Simulation summary

transition-state theory on r2SCAN+rVV10 run on amorphous Si3N4 with 4.3×10¹⁴ cm⁻² NH2 and 4.3×10¹⁴ cm⁻² NH, reaction N-H* + Ru(EtCp)2 → N-Ru(EtCp)* + EtCpH (Ru(EtCp)2 = bis(ethylcyclopentadienyl)ruthenium) at a full inhibitor layer of acetylacetone (enol) (bound by Hacac + NH2* → C5H7O2* + NH3; 3.4 per nm²), 1.16 nm² supercell, gas pressure 10 Pa (remark: not checked against measurements; from a constrained structure, not a true saddle; its edge-sharing tetrahedra may be unusually reactive; one patch of a glass that a learned potential made; the slab has a lower form; with estimated vibrations) finished: Arrhenius activation energy of the surface reaction starting from the adsorbed state at 250 °C = 6.34 eV, log10(A / s⁻¹) for the reaction from the adsorbed state at 250 °C = 12.9, log10 of the rate constant from the adsorbed state in s⁻¹ at 250 °C = -48.1, log10 of the reactive sticking coefficient at 250 °C = -60.1